Formula, Case, Functional, Remark, Result
otherwise adsorbate-free β2(2×4) GaAs(001), "reaction CH3* + H* → CH4(g) (recombinative desorption) at a threefold atom at the trench's edge and the dimer atom that it bears (Ga-CH3 and As-H), surface cell area 2.55 nm²", rev-vdW-DF2//r²SCAN+rVV10, r2SCAN+rVV10 missed its lab check on barriers; a higher saddle may lie on the way; the surface rearranged as it relaxed, "Ea 1.63 eV; Eb,rev referenced to the adsorbed products 1.96 eV"
B- and P-doped silica glass with B:P:Si = 3:2:14 (simulated as Si28B6P4O75), "reaction B-O + NH3 → B-NH2 + H-O of one molecule with one B-O bond, mean value for 3 representative bonds", r²SCAN+rVV10, "barely checked against measurements; the glass is a bond-switching model; probably about 0.2 eV too low, to judge by coupled cluster on molecules; at some sites it includes the molecule's move from another atom, where it may react more easily", activation energy relative to the molecule's lowest-energy state next to the bond 1.72 eV
otherwise H-covered Si(110), "reaction AsH3(g) → AsH2* + H* (dissociative adsorption) at two bonded surface atoms (bare Si and bare Si), 1.25 nm² cell", HSE06-D3(BJ)//r²SCAN+rVV10, r2SCAN+rVV10 missed its lab check on barriers, transition-state energy relative to the adsorbed state 0.52 eV; transition-state energy relative to the separated reactants -0.49 eV; barrier for the reverse reaction 2.18 eV
clean Ru(0001), "reaction IMe → C5H7N2* + H* (by C-H scission; IMe = 1,3-dimethylimidazol-2-ylidene), 1.01 nm² surface unit cell", optB88-vdW//r²SCAN+rVV10, r2SCAN+rVV10 missed its lab check on barriers, ΔE‡ (from the adsorbed state) 0.62 eV; transition-state energy relative to the separated reactants -1.97 eV
hydroxylated alpha-Al2O3 (0001) surface with 15.3 bridging OH groups per square nanometre, "reaction O-H* + Ru(EtCp)2 → O-Ru(EtCp)* + EtCpH (first ligand exchange), surface cell area 1.37 nm²", r²SCAN+rVV10, this method missed its lab check on barriers, "transition-state energy relative to the adsorbed state 3.65 eV; transition-state energy relative to the separated reactants 2.59 eV; Eb,rev referenced to the adsorbed products 0.53 eV"
α-AlF3(01-12) at its fivefold site, "ligand transfer F* + SiCl2(CH3)2 → Cl* + SiFCl(CH3)2, which hands Cl to a top Al atom (originally bonded to 5 F), 1.92 nm² cell", ωB97M-V//r²SCAN+rVV10, r2SCAN+rVV10 missed its lab check on barriers, ΔE‡ relative to the adsorbed state 0.32 eV; transition-state energy relative to the separated reactants -0.68 eV; reverse barrier height referenced to the adsorbed products 0.53 eV
α-cristobalite SiO2(101) with 4.9 ≡Si-OH per nm² (one OH per surface Si bearing it), "etch step (*O)2SiF2 + HCl(g) → (*O)SiClF2 + *OH (HCl breaking the Si-O back bond; once the site has reacted with 1 HF), surface unit cell of 1.63 nm²", r²SCAN+rVV10, this method missed its lab check on barriers, "ΔE‡ relative to the adsorbed state 1.61 eV; transition-state energy relative to the separated reactants 1.11 eV; reverse activation barrier, Ea,rev 0.94 eV"
amorphous Si3N4 with 4.3×10¹⁴ cm⁻² NH2 and 4.3×10¹⁴ cm⁻² NH, "reaction phenol → OPh* + H* (by O-H scission, opening one of the surface's Si-N bonds), 1.16 nm² surface unit cell", optB88-vdW//r²SCAN+rVV10, r2SCAN+rVV10 missed its lab check on barriers; its edge-sharing tetrahedra may be unusually reactive; one patch of a glass that a learned potential made; the slab has a lower form, ΔE‡ (from the adsorbed state) 1.19 eV; transition-state energy relative to the separated reactants 0.02 eV
surface-fluorinated bixbyite In2O3(111) (F coverage: 3.4 atoms/nm²), "ligand transfer F* + SiCl2(CH3)2 → Cl* + SiFCl(CH3)2, which hands Cl to a top In atom (originally bonded to 3 O and 3 F), surface unit cell of 1.78 nm²", ωB97M-V//r²SCAN+rVV10, r2SCAN+rVV10 missed its lab check on barriers, "ΔE‡ relative to the adsorbed state 0.76 eV; transition-state energy relative to the separated reactants 0.27 eV; reverse barrier height referenced to the adsorbed products 1.65 eV; overall energy barrier, desorption included (largest energy rise from any state to any later state) 0.76 eV"
Cu2O(100) with 5.6 bridging OH per nm² (a model of copper's native oxide), "reaction Ru(C6H6)(chd) → C12H13Ru* + H* (by C-H scission, and then H2O leaves to the gas, taking the surface's OH with it; Ru(C6H6)(chd) = (benzene)(1,3-cyclohexadiene)ruthenium), 1.43 nm² cell", HSE06-D3(BJ)//r²SCAN+rVV10, r2SCAN+rVV10 missed its lab check on barriers; a lower path may exist, ΔE‡ (from the adsorbed state) 1.70 eV; transition-state energy relative to the separated reactants 0.62 eV
H-covered AlN(000-1) surface, "reaction In(CH3)3(g) + H* → In(CH3)2* + CH4(g) (exchange with a surface group; the molecule's C atom bonds to the surface group's H atom, and the rest of the molecule stays on the surface) at a surface N atom, 3/4 ML H, 1.00 nm² supercell", ωB97M-V//r²SCAN+rVV10, not checked against measurements, "transition-state energy relative to the adsorbed state 1.55 eV; transition-state energy relative to the separated reactants -0.28 eV; Eb,rev referenced to the adsorbed products 1.26 eV"
clean Ge(001)-(2×1) surface, "reaction SiH2Cl2(g) → SiHCl2* + H* (dissociative adsorption) at neighbouring atoms of two dimers in one row (bare Ge and bare Ge), surface cell area 2.56 nm²", r²SCAN+rVV10, this method missed its lab check on barriers, transition-state energy relative to the adsorbed state 0.52 eV; transition-state energy relative to the separated reactants -0.02 eV; barrier for the reverse reaction 1.46 eV; max(Ej − Ei) over all states i and later states j of the reaction path 0.52 eV